First-principles data

According to r2SCAN, Si incorporated on the As sublattice (Si_As) (site 3 of 4) in Ga₆PAs₄Sb (Pmm2) (1 in 8) has a unit-cell edge length a of 3.991 angstrom, a unit-cell edge length b of 4.038 angstrom, a lattice parameter c of 17.29 angstrom, a mean distance between the dopant and its 4 nearest neighbours of 2.399 angstrom and a relative change in mean atomic volume of -0.187 %. According to r2SCAN, Ba incorporated on the Sr sublattice (Ba_Sr) (9-fold site) in Sr₃Cu₂O₇ (I4/mmm) (1 in 12) has a unit-cell edge length a of 3.863 angstrom, a lattice parameter c of 19.88 angstrom, a mean distance between the dopant and its 9 nearest neighbours of 2.711 angstrom and a relative change in mean atomic volume of 1.012 %. At the r2SCAN level, Ta substituting for Zr (site 1 of 2) in HfZr6In (P-6m2) (8.33% Ta) shows a unit-cell edge length a of 6.356 angstrom, a lattice parameter c of 5.134 angstrom, a mean distance between the dopant and its 12 nearest neighbours of 3.151 angstrom and a relative change in mean atomic volume of -1.749 %. At the rVV10 level, In substituting for Ge in Sn3GeSe4 (Pm) (1 in 4) shows a unit-cell edge length a of 4.561 angstrom, a unit-cell edge length b of 4.176 angstrom, a lattice parameter c of 11.73 angstrom, a mean distance between the dopant and its 3 nearest neighbours of 2.881 angstrom and a relative change in mean atomic volume of 0.352 %. At the r2SCAN level, Ba2Sr2PdAu3 (Pmm2) shows a unit-cell edge length a of 4.398 angstrom, a unit-cell edge length b of 4.741 angstrom, a lattice parameter c of 11.90 angstrom, a D_calc of 7.679 g/cm3, a mean NN distance of 3.132 angstrom and a mean separation ⟨d⟩ between strontium and its 7 closest neighbors of 3.329 angstrom. According to PBEsol, Ba incorporated on the Ti sublattice (Ba_Ti) (6-fold site) in Ti₃C₂Si MAX phase (1 in 24) has a unit-cell edge length a of 3.085 angstrom, a lattice parameter c of 17.84 angstrom, a mean distance between the dopant and its 6 nearest neighbours of 2.456 angstrom and a relative change in mean atomic volume of 4.359 %. At the r2SCAN level, In incorporated on the Ge sublattice (In_Ge) in K₂MnGeF₆ (R3̄) (1 in 4) shows a unit-cell edge length a of 6.078 angstrom, a lattice parameter c of 14.65 angstrom, a mean distance between the dopant and its 6 nearest neighbours of 2.301 angstrom and a relative change in mean atomic volume of 0.821 %. At the r2SCAN level, BaGa₄Al₃ (P4/mmm) shows a unit-cell edge length a of 4.715 angstrom and a lattice parameter c of 7.761 angstrom. At the r2SCAN level, Hf incorporated on the In sublattice (Hf_In) in InS (Pnnm) (1 in 16) shows a unit-cell edge length a of 4.047 angstrom, a unit-cell edge length b of 11.38 angstrom, a lattice parameter c of 4.003 angstrom, a mean distance between the dopant and its 4 nearest neighbours of 2.524 angstrom and a relative change in mean atomic volume of -7.133 %. At the r2SCAN+D3(BJ) level, HfTi₂Te₆ (P3̄1m) shows a unit-cell edge length a of 6.669 angstrom, a lattice parameter c of 6.608 angstrom, a D_calc of 6.783 g/cm3, a mean NN distance of 2.788 angstrom and a mean spacing of neighbouring layers of 6.608 angstrom. Experiment gives Cu (Fm-3m) a = 3.61 Å (fcc, 298 K). According to r2SCAN, fcc Cu has a unit-cell edge length a of 3.575 angstrom. According to HSE06, BaCaSnAs₂ (Cmc2₁) has a unit-cell edge length a of 4.125 angstrom, a unit-cell edge length b of 17.89 angstrom, a lattice parameter c of 8.246 angstrom, a D_calc of 4.866 g/cm3, a mean NN distance of 2.889 angstrom and a mean separation ⟨d⟩ between arsenic and its 3 closest neighbors of 2.848 angstrom.